First-principles data

Within HSE, Cd3Se3I4 (space group Pm) is found to have a calculated band gap of 2.17 eV.

Within r²SCAN, ordered Cs0.5Rb0.5NbO3 (space group P-1) is found to have a calculated band gap of 3.96 eV.

Within HSE, NaMgAlO3 (space group C2/m) is found to have a calculated band gap of 6.55 eV.

Within HSE, RbBiClF6 (space group Pm) is found to have a calculated band gap of 3.03 eV.